Calculated properties

Calculations on Ni7Ge2Si in I4/mmm with r²SCAN yield a calculated bandgap energy of 0.0 eV.